Simulation summary

GFN1-xTB (tight binding) predicts that Si2Ge3C [Imm2] (+1.5% shear strain between [010] and [100]) has an electronic density of states near the Fermi level (within about 0.2 eV) of 0.028 states/eV per atom, a strain energy per atom of 0.452 meV per atom and a shear stress of 0.495 GPa.
r2SCAN gives tetragonal PtIrSi [P4/nmm, no. 129] (fixed PtNiSi cell) an electronic density of states near the Fermi level (within about 0.2 eV) of 0.389 states/eV per atom, a Drude plasma energy ħω_p averaged over directions of 5.612 eV, a ħω_p,ab of 6.007 eV, a free-carrier plasma energy in the c direction of 4.722 eV, a ⟨ρλ⟩ (orientational average) of 10.44 10⁻¹⁶ Ω m² and a bulk resistivity × MFP, basal plane of 9.162 10⁻¹⁶ Ω m².
HSE06 predicts that CsCl-type cobalt monosilicide (+2.25% [001]/[110] shear strain) has an electronic density of states near the Fermi level (within about 0.2 eV) of 0.102 states/eV per atom, an electron spin polarization in an energy window around EF of 44.96 %, a maximum local spin moment of 1.082 Bohr magnetons, a strain energy per atom of 1.453 meV per atom and a shear stress of 1.979 GPa.
HISS gives rhombohedral Ge3C [R3m, no. 160] (under uniaxial strain of -1.5% in the [11-20] direction) an electronic density of states near the Fermi level (within about 0.2 eV) of 0.052 states/eV per atom.
HSE06 predicts that cubic PtSi2 [Fm-3m, no. 225] (fixed NiSi2 cell) has an electronic density of states near the Fermi level (within about 0.2 eV) of 0.163 states/eV per atom and a mean Fermi velocity ⟨vF⟩ of 7.477 10⁵ m/s.
mBEEF gives VWRhNi [Pmmm] an electronic density of states near the Fermi level (within about 0.2 eV) of 0.572 states/eV per atom and a mean Fermi velocity ⟨vF⟩ of 4.922 10⁵ m/s.
r2SCAN+rVV10 gives orthorhombic SrZn2AlSi [Imm2, no. 44] (fixed CaZn2AlSi cell) an electronic density of states near the Fermi level (within about 0.2 eV) of 0.194 states/eV per atom.
r2SCAN-L predicts that MoPt2 [Fd-3m] (remark: doubtful) has an electronic density of states near the Fermi level (within about 0.2 eV) of 0.533 states/eV per atom.
BEEF-vdW gives tetragonal LaRuNAs [P4/nmm, no. 129] an electronic density of states near the Fermi level (within about 0.2 eV) of 0.411 states/eV per atom.
r2SCAN gives rhombohedral BaPd2Sb [R-3m, no. 166] an electronic density of states near the Fermi level (within about 0.2 eV) of 0.477 states/eV per atom, a mean Fermi velocity ⟨vF⟩ of 5.412 10⁵ m/s, a Drude plasma energy ħω_p averaged over directions of 4.545 eV, a ħω_p,ab of 5.536 eV, a free-carrier plasma energy in the c direction of 0.818 eV and a ⟨ρλ⟩ (orientational average) of 18.26 10⁻¹⁶ Ω m².
LDA gives L21 FeCo2Ge an electronic density of states near the Fermi level (within about 0.2 eV) of 1.496 states/eV per atom, a mean Fermi velocity ⟨vF⟩ of 1.806 10⁵ m/s, an electron spin polarization in an energy window around EF of -71.23 % and a maximum local spin moment of 2.526 Bohr magnetons.
SCAN predicts that tetragonal HfInSe [P4/nmm, no. 129] has an electronic density of states near the Fermi level (within about 0.2 eV) of 0.376 states/eV per atom.
HSE06 gives TaIr2In [Fm-3m] an electronic density of states near the Fermi level (within about 0.2 eV) of 0.857 states/eV per atom and a mean Fermi velocity ⟨vF⟩ of 3.277 10⁵ m/s.
GFN1-xTB (tight binding) gives trigonal CGe7 [P3m1, no. 156] an electronic density of states near the Fermi level (within about 0.2 eV) of 0.165 states/eV per atom.
rVV10 predicts that 1T-TaS2 [P-3m1] has an electronic density of states near the Fermi level (within about 0.2 eV) of 0.548 states/eV per atom and a mean Fermi velocity ⟨vF⟩ of 4.899 10⁵ m/s.
HISS gives Ca2Mg3Pd2 [C2/m] (+2% biaxial strain in the (001) plane) an electronic density of states near the Fermi level (within about 0.2 eV) of 0.401 states/eV per atom, a strain energy per atom of 3.584 meV per atom and a ⟨σ∥⟩ (tension positive) of 1.264 GPa.
LDA (VWN) gives hexagonal RuAl5 [P-62m, no. 189] an electronic density of states near the Fermi level (within about 0.2 eV) of 0.388 states/eV per atom.
MGGAC gives orthorhombic W2PtPd3 [Pmm2, no. 25] an electronic density of states near the Fermi level (within about 0.2 eV) of 0.529 states/eV per atom.
r2SCAN+D3(BJ) gives rhombohedral TiF (titanium monofluoride) [R-3m, no. 166] an electronic density of states near the Fermi level (within about 0.2 eV) of 0.325 states/eV per atom and a mean Fermi velocity ⟨vF⟩ of 1.583 10⁵ m/s.
HSE06 gives TaNb3Mo4 [Pmmm] (+0.8% uniaxial strain along [010]) an electronic density of states near the Fermi level (within about 0.2 eV) of 0.550 states/eV per atom, a strain energy per atom of 0.276 meV per atom and a stress along the uniaxial loading direction (positive for tension) of 0.972 GPa.
vdW-DF-cx gives hexagonal IrRhZn4Si2 [P-6m2, no. 187] an electronic density of states near the Fermi level (within about 0.2 eV) of 0.186 states/eV per atom.
LAK gives tetragonal MoRuHg [I4mm, no. 107] (fixed MoRuAu cell) an electronic density of states near the Fermi level (within about 0.2 eV) of 0.560 states/eV per atom and a mean Fermi velocity ⟨vF⟩ of 3.617 10⁵ m/s.
vdW-DF3-opt2 gives Sc2ZrZn [P4mm] an electronic density of states near the Fermi level (within about 0.2 eV) of 1.324 states/eV per atom and a mean Fermi velocity ⟨vF⟩ of 1.859 10⁵ m/s.
PBEsol predicts that TiCu2Sn [I4/mmm] has an electronic density of states near the Fermi level (within about 0.2 eV) of 0.742 states/eV per atom, a mean Fermi velocity ⟨vF⟩ of 3.559 10⁵ m/s, an isotropic shear modulus μ (Hill approximation) of 25.27 GPa, a modulus of elasticity (Hill average) of 70.96 GPa, a stiffness matrix element C11 of 203.0 GPa and a stiffness matrix element C12 of 80.68 GPa.